Computed values

1. nickel antimonide sulfide (NiSbS) (space group P213), (001)-oriented surface, 6.0 Å slab: DFT-PBE E_vac − EF 4.55 eV
2. Mo3Al (space group Immm), (010) surface, 4.4 Å film: r2SCAN+rVV10 E_vac − EF 4.83 eV
3. AlW2N (space group P63/mmc), (10-10)-oriented surface, 9.8 Å slab: DFT-PBEsol E_vac − EF 4.31 eV
4. copper (Cu), (0001)-oriented film, approximately 13 Å thick: SCAN E_vac − EF 4.83 eV
5. HfSeTe (space group P3m1), freestanding sheet, 4-layer-thick film: DFT (LDA) (remark: doubtful) E_vac − EF 5.12 eV
6. alpha-elemental magnesium, (0001)-oriented surface, 10.3 Å slab: rSCAN E_vac − EF 3.87 eV [expt.: work function = 3.86 eV (hcp, (0001) face)]
7. PbYPS, (110)-oriented film, roughly 12 angstroms thick, using the ordered phase's crystallographic axes, outermost yttrium atoms replaced by scandium: DFT-PBE E_vac − EF 3.72 eV
8. NiPd (space group Pmmn), (001)-oriented surface, 5.4 Å slab: DFT-PBE E_vac − EF 4.68 eV
9. WC-type niobium(III) nitride, (11-20)-oriented surface, 7.3 Å slab: rev-vdW-DF2 E_vac − EF 4.28 eV [expt.: NbN (phase not stated): work function = 3.92 eV]
10. ordered Ta0.5Nb0.5C (space group R-3m), (11-20)-oriented surface, 4.7 Å slab: DFT-r2SCAN E_vac − EF 4.07 eV
11. HfMo (space group Cmmm), (010) surface, 14.7 Å film: DFT-PBE E_vac − EF 4.01 eV
12. GeSi4C (space group P3m1), (11-20)-oriented surface, 7.3 Å slab: DFT-PBE E_vac − EF 4.83 eV
13. TiWO4 (space group Imm2), (100)-oriented surface, 4.0 Å slab: DFT-PBE E_vac − EF 3.70 eV
14. germanium(IV) selenide (GeSe2) (space group P-3m1), freestanding sheet, 3-layer-thick film: RPBE+D3 (remark: doubtful) E_vac − EF 5.23 eV
15. TiNbGe4 (space group F222), (110) surface, 4.3 Å film: DFT-r2SCAN E_vac − EF 4.39 eV
16. marcasite-type ruthenium diarsenide, (100)-oriented surface, 10.9 Å slab: DFT-PBE E_vac − EF 4.70 eV